DFT results

Q: What does r2SCAN+rVV10 give for the (010) surface of MgZnO2 [Pmc21] (11.2 Å film)?
A: The electron affinity is 3.03 eV.

Task: estimate the GGA-PBEsol result for the (0 0 1) pyrite-type osmium disulfide surface [Pa-3, #205] (t_film = 11.2 Å).
Answer: electron affinity 4.59 eV

Q: What does GGA-PBEsol give for the (010) surface of Ga4PAs3 [Cm] (10.1 Å film)?
A: The electron affinity is 4.31 eV.

Q: What does r²SCAN give for the (10-10) wurtzite boron nitride surface (t_film = 8.8 Å)?
A: The electron affinity is 2.25 eV.
As measured, BN (cubic, F-43m) has an electron affinity of -0.3 eV.

Q: What does r²SCAN give for the (10-10) surface of 4H-ZnSe [P63mc] (10.4 Å film)?
A: The electron affinity is 3.89 eV.
Measurements on ZnSe (F-43m) find an electron affinity of 4.09 eV (approximate value).

Q: What does r2SCAN+D3(BJ)-ATM give for the (0 1 0) Zn₄CaSrP₄ surface [C2/m, #12] (t_film = 6.0 Å)?
A: The electron affinity is 3.12 eV.

Q: What does SCAN give for a sheet of rhombohedral molybdenum disulfide (number of layers: 2) (remark: doubtful)?
A: The electron affinity is 4.40 eV.
As measured, MoS2 (P63/mmc) has an electron affinity of 4 eV.

Q: What does GGA-PBE give for the (010) surface of Zn5SSe3Te [Imm2] (8.0 Å film)?
A: The electron affinity is 3.29 eV.

Q: What does GGA-PBEsol give for the (0 1 0) InBiS₃ surface [P2₁/m, #11] (t_film = 5.8 Å)?
A: The electron affinity is 4.28 eV.

Task: estimate the GGA-PBE result for the (0001) alpha-quartz germanium dioxide surface (t_film = 5.7 Å).
Answer: electron affinity 5.96 eV

Q: What does PBE0@PBE give for a (11-20) film of germanium telluride (~13 Å thick)?
A: The electron affinity is 3.70 eV.

Task: estimate the PW91 result for the (0001) α-quartz silica surface (t_film = 11.0 Å).
Answer: electron affinity 4.34 eV
In experiments on SiO2 (phase not stated), the electron affinity is 0.9 eV.

Task: estimate the GGA-PBEsol result for a sheet of SiGe₃H (fluorine replacing the outermost hydrogen).
Answer: electron affinity 6.92 eV

Task: estimate the MS2 result for the (11-20) AlGaP₂ surface [R3m, #160] (t_film = 7.7 Å).
Answer: electron affinity 4.28 eV

Task: estimate the PW91 result for the (0 0 1) monoclinic hafnium oxide surface (t_film = 5.2 Å).
Answer: electron affinity 2.72 eV
In the lab, HfO2 (phase not stated) shows an electron affinity of 2.5 eV.

Task: estimate the GGA-PBE result for the (1 0 0) GaAlAs₂ surface [P-4m2, #115] (t_film = 6.1 Å).
Answer: electron affinity 4.85 eV

Q: What does LDA give for the (111) surface of vacancy-ordered double perovskite Rb2TiCl6 [Fm-3m] (5.9 Å film)?
A: The electron affinity is 4.76 eV.

Task: estimate the PBE0 result for the (11-20) surface of Ga4AlSb5 [R3m] (6.5 Å film) (remark: doubtful: the step to a band edge, which was taken from another method's bands, may not hold here).
Answer: electron affinity 4.23 eV

Q: What does GGA-PBEsol give for the (11-20) surface of α-NaAlO2 [R-3m] (5.7 Å film)?
A: The electron affinity is 1.99 eV.

Task: estimate the LDA result for the (0 1 0) Si₂CGe surface [Cm, #8] (t_film = 3.4 Å).
Answer: electron affinity 4.27 eV

Task: estimate the GGA-PBE result for the (11-20) surface of ScCuTe2 [P3m1] (4.2 Å film).
Answer: electron affinity 4.00 eV

Task: estimate the PBE+D3(BJ) result for the (11-20) surface of InGaPSb [R3m] (8.6 Å film).
Answer: electron affinity 3.95 eV

Task: estimate the GGA-PBE result for the (0 1 0) Zn₄S₂SeTe surface [Cm, #8] (t_film = 10.1 Å).
Answer: electron affinity 3.77 eV

Q: What does r²SCAN give for a sheet of kawazulite (Bi₂SeTe₂) (number of layers: 3)?
A: The electron affinity is 4.58 eV.

Q: What does HSE give for the (1 1 0) rutile titanium dioxide surface (t_film = 9.6 Å)?
A: The electron affinity is 5.52 eV.
When TiO2 (rutile, P42/mnm) is measured, the electron affinity is 3.9 eV (approximate).

Q: What does r²SCAN give for the (0 1 0) Hg₃O₂Cl₂ surface [P2₁/c, #14] (t_film = 10.6 Å) (remark: doubtful: the cells may differ in a second way, such as a distortion that only some of them made, so their differences needn't come from the stated change)?
A: The electron affinity is 5.20 eV.

Q: What does LDA give for the (110) surface of HfSiO4 [I41/amd] (11.6 Å film)?
A: The electron affinity is 3.69 eV.

Task: estimate the GGA-PBE result for the (11-20) Al₅P₃As₂ surface [R3m, #160] (t_film = 4.0 Å).
Answer: electron affinity 3.73 eV

Task: estimate the r²SCAN result for the (0 1 0) CaLiN surface [Pnma, #62] (t_film = 7.3 Å).
Answer: electron affinity 2.07 eV

Task: estimate the HSE result for a Si substitutional on Sb in a sheet of antimony telluride (5.56% Si-doped).
Answer: electron affinity 4.92 eV

Task: estimate the LDA result for the (11-20) SnSi₂Ge₃ surface [P3m1, #156] (4.1 Å thick hydrogen-passivated film).
Answer: electron affinity 2.98 eV

Task: estimate the PBE+D3(BJ) result for a sheet of SnO [Pmn21] (3 layers).
Answer: electron affinity 3.26 eV
Measurements on SnO (P4/nmm) find an electron affinity of 3.8 eV (printed film about 4 nm thick, UPS).